Computed values

We ran PBEsol ΔSCF on r2SCAN+rVV10 geometries on a surface Al atom (bonded to F and 3 O; 1.6 Å below the adsorbate-free surface's top heavy atom) beside intact adsorbed H2O on Al$_2$O$_3$ (amorphous, 7.2 surface F per nm²) (coverage 0.90 per nm²) (remark: its lab check passed, but had no case like this; one small patch, and a learned potential made the glass; the surface is metastable, as it has a lower form; its calibration, in a metal, may not carry over; a bond of the surface opens) and found that its BE(Al 2p3/2) relative to E$_{vac}$ of the surface prior to adsorption (single-line experimental calibration) is 80.82 eV.

We ran one-shot HSE06 on r2SCAN+rVV10 orbitals and geometries on an unsupported 6-cation-layer ZrO$_2$ (100) slab cleaved from the antipolar Pbca phase (indexed on a 10.1 × 5.3 × 5.1 Å cell, at -3% biaxial strain, bare) (remark: not checked against measurements) and found that its surface energy σ (mean of both faces, relative to the equally strained crystal) is 1.78 J m⁻², its energy relative to the unstrained bulk monoclinic (P21/c) phase is 595.4 meV per cation and its relative energy of the identically strained bulk counterpart (unstrained monoclinic P21/c bulk taken as zero) is 128.6 meV per cation.

We ran optB88-vdW//r2SCAN+rVV10 on the reaction Mo(NtBu)2(NMe2)2 → Mo(NtBu)2(NMe2)* + NMe2* (Mo(NtBu)2(NMe2)2 = bis(tert-butylimido)bis(dimethylamido)molybdenum) at a full inhibitor layer of 3-hexyne (bound by hexyne → C6H9* + ½ H2; 2.8 per nm²) on bare TiN(100) (1.78 nm² cell) (remark: not checked against measurements; an unconfirmed saddle; its electronic state is in doubt; the inhibitors move aside, over an unknown barrier) and found that its transition-state energy relative to the separated reactants is 1.36 eV, its barrier height measured from the adsorbed state is 2.34 eV and its shift of the transition-state energy by the inhibitor, inhibited less uninhibited surface, each at its best site is 3.98 eV.

We ran DD-PBE0 on a hole-induced peroxide defect (self-trapped holes, net charge +2) in amorphous In-Ga-Zn oxide of atomic ratio In:Ga:Zn = 5:1:3 (on atoms within a few Å of an O site at the top of the valence band, originally bonded to Zn at 1.89 Å, In at 2.07 Å, In at 2.24 Å, In at 2.24 Å, Fermi level at the conduction band minimum, against the perfect film) (remark: a learned potential made the glass; not checked against measurements, and a related check on crystals missed; one site in one model) and found that its ΔE$_f$ (charge +2) is 3.19 eV.

We ran ωB97M-V//ωB97X-D3(BJ) on the gas-phase dissociative ionization e⁻ + HfCl3(Me-amd) → HfCl2(Me-amd)⁺ + Cl + 2 e⁻ (Me-amd: N,N'-dimethylacetamidinato) (remark: not checked against measurements) and found that its thermodynamic threshold energy at 0 K is 10.66 eV.

When the etch step (*Ge)2(*GeF)GeF + HF(g) → (*Ge)2GeF2 + *GeHF (HF breaking the Ge-Ge dimer bond) on (100) germanium with a 2×1 dimer reconstruction and every dimer atom singly F-terminated (1.28 nm² cell) is calculated with RPBE//r2SCAN+rVV10 (remark: not checked against measurements), the E$_{ads}$ = E(surface + reactant) − E(surface) − E(reactant) is -0.02 eV and the reaction energy ΔE$_r$ (product relative to isolated reactants) is -0.20 eV.

When gaseous AsH(iPr) (name: hydrido(isopropyl)arsenic) is calculated with binary-encounter-Bethe (BEB) theory on Hartree-Fock orbitals with an ωB97M-V threshold (remark: not checked against measurements), the electron-impact total ionization cross section (TICS) at 10 eV is 0.292 Å², the electron-impact total ionization cross section (TICS) at 12 eV is 0.931 Å², the electron-impact total ionization cross section (TICS) at 15 eV is 2.30 Å², the electron-impact total ionization cross section (TICS) at 20 eV is 5.13 Å², the electron-impact total ionization cross section (TICS) at 30 eV is 9.11 Å² and the electron-impact total ionization cross section (TICS) at 50 eV is 12.1 Å².

When V_O in a-In-Ga-O (In:Ga = 1:2) (180-atom sample no. 4, Fermi level at the conduction band minimum, against ½O2) is calculated with HSE06 (relaxed in HSE06) (remark: a learned potential made the glass; not checked against measurements; corrected for the glass's own relaxation), the E$_{form}$ (q = +2, most stable site) is 2.50 eV.

We ran r2SCAN+rVV10 on an unsupported 5-cation-layer HfO$_2$ (211) slab cleaved from the antipolar Pbca phase (indexed on a 10.0 × 5.2 × 5.0 Å cell, at +3% biaxial strain, bare) (remark: not checked against measurements; the k-mesh can miss a band edge) and found that its E$_{EA}$ from the bulk CB edge on the high-vacuum-level side of the film is 2.80 eV and its electron affinity (EA) based on the bulk conduction band edge, on the side where the vacuum level is lower is 2.10 eV.

When gaseous TiMeF (name: fluoro(methyl)titanium) is calculated with binary-encounter-Bethe (BEB) theory on Hartree-Fock orbitals with an ωB97M-V threshold (remark: not checked against measurements; Hartree-Fock's electronic state may differ from DFT's), the electron-impact total ionization cross section (TICS) at 8 eV is 0.0661 Å², the electron-impact total ionization cross section (TICS) at 10 eV is 0.291 Å², the electron-impact total ionization cross section (TICS) at 12 eV is 0.656 Å², the electron-impact total ionization cross section (TICS) at 15 eV is 1.35 Å², the electron-impact total ionization cross section (TICS) at 20 eV is 3.00 Å² and the electron-impact total ionization cross section (TICS) at 30 eV is 5.30 Å².

We ran PBEsol on HSE06 geometries on a Mg vacancy in MgO (charge +2, spin 2, about D4h symmetry, nucleus: Mg with 6 O at 2.07 to 2.14 Å, 2.14 Å from the atom with the most spin, mean of 8 alike) (remark: HSE06, which gave the structure, may spread the hole too far; not a gapped ground state in this method; the isotropic part lacks core polarization) and found that its ²⁵Mg isotropic hyperfine coupling constant is 0.75 MHz and its anisotropic ²⁵Mg hyperfine coupling constant b (A∥ = a + 2b) is -0.03 MHz.

When the vapor-phase elimination of atomic Br from PdOBr to give PdO is calculated with CCSD(T)//ωB97X-D3(BJ) (remark: not checked against measurements), the D_0 is 2.62 eV.

We ran r2SCAN+rVV10 on the 4-cation-layer free-standing (110) slab of α-PbO$_2$-structured GeO$_2$ (Pbcn) (indexed on a 4.3 × 5.3 × 4.8 Å cell, bare) (remark: not checked against measurements) and found that its mean d(M–O_2c) at the surface is 1.81 Å, its mean Bader charge q$_B$ of μ_2-O at the surface is -1.20 e, its mean d(M–O_3c) at the surface is 1.89 Å and its mean Bader charge q$_B$ of μ_3-O at the surface is -1.27 e.

We ran r2SCAN-D4/SMD//B3LYP-D4 on NH$_3$-induced Al–O bond scission in Al(OH)$_2$(H$_2$O)-OSi(OH)$_3$ (a cluster representing aluminum silicate) in water (3 further explicit waters, etchant at 1 mol/L, a path on which the metal first binds the new group) (remark: this method missed its lab check; the change with temperature is unreliable; the metal has fewer neighbors than in many solids, so may react far more easily than its film; the metal may hold too few waters; ωB97M-V's barriers on metals are below measured ones; forms with a further bridge, which can be much lower, were left out) and found that its log10 k (Eyring, per bond, k in s⁻¹, 80 °C, 1 M etchant) is 5.2.

When a pair of neutral Nb and Rh atoms in vacuum (lowest electronic state found, classical scattering by the repulsive part of the potential, by centre-of-mass energy) is calculated with scalar-relativistic CCSD(T) (remark: not checked against measurements; less sure, as one determinant describes the pair poorly), the momentum-transfer cross section at 100 eV is 4.42 Å², the momentum-transfer cross section at 300 eV is 2.99 Å², the momentum-transfer cross section at 1000 eV is 1.77 Å² and the momentum-transfer cross section at 3000 eV is 0.943 Å².

When interstitial Co in zinc-blende SiGe (space group F-43m) (an ordered alloy, in its lowest form at each charge) is calculated with DFT-r2SCAN (remark: the spin is unsure; not checked against measurements), the elastic dipole P at charge 0, with P$_{ij}$ = P δ$_{ij}$ (positive for expansion of the host) is 2.3 eV.